Computed values

At the DFT-r2SCAN level, Be4 Ge5 Sb6 Te1 (space group F-43m, #216) shows a modulus of elasticity in shear of 42 GPa and a Young's modulus E of 102 GPa. According to DFT-r2SCAN, In1 Pd2 Pt2 (space group C2/c, #15) has a theoretical band gap E_g of 0.0 eV. According to r2SCAN+U, Cu3BeO4 (space group P42/mmc) has a ΔH_f of -1.3 eV atom⁻¹. According to DFT-r2SCAN, Ba2LuO5 (space group P2) (remark: the magnetic order is undecided) has a maximum local magnetic moment of 0.29 μ_B, a spontaneous magnetization of 0.04 T and a FM stabilisation energy against the most favourable competing order of 0.0 meV per magnetic atom.